DFT results

1. freestanding Hf$_{0.5}$Zr$_{0.5}$O$_2$ membrane with (111) faces and 5 cation layers, derived from the monoclinic P21/c polymorph, alternate-plane Hf/Zr ordering, 2×1 lateral supercell, bare surfaces: one-shot HSE06 on r2SCAN+rVV10 orbitals and geometries (remark: not checked against measurements) specific surface energy (mean of both faces) 1.29 J/m², energy measured from that of the bulk P21/c monoclinic structure 395.5 meV per cation
2. freestanding ZrO$_2$ membrane with (001) faces and 6 cation layers, derived from the monoclinic P21/c polymorph, under -3% biaxial strain, clean surfaces: r2SCAN on r2SCAN+rVV10 geometries (remark: not checked against measurements) specific surface energy (mean of both faces, relative to the equally strained crystal) 1.43 J/m², energy above the unstrained bulk P21/c phase 463.7 meV per cation, parent-crystal energy at the film's strain, referenced to the bulk monoclinic P21/c phase at zero strain 88.9 meV per cation, magnitude of the vacuum-level offset between the two faces 0.00 eV
3. a free-standing (100) film of 6 cation layers cut from monoclinic (P21/c) HfO2, with 1 × (3 O replaced by 2 N) on each face per 27 Å² cell: HSE06 on r2SCAN+rVV10 geometries (remark: not checked against measurements) specific surface energy (mean of both faces, relative to the crystal and free NH3 and H2O at 0 K) 4.54 J/m², ΔE vs. bulk m-phase (P21/c) and free NH$_3$ and H$_2$O at 0 K 1283.9 meV per cation, energy to replace 3 O of the bare film with 2 N, using NH$_3$ and producing H$_2$O (negative if favored) 4.610 eV, magnitude of the vacuum-level offset between the two faces 0.12 eV, change in ionization potential relative to the bare film (from the bulk VBM, averaged over both surfaces) -2.05 eV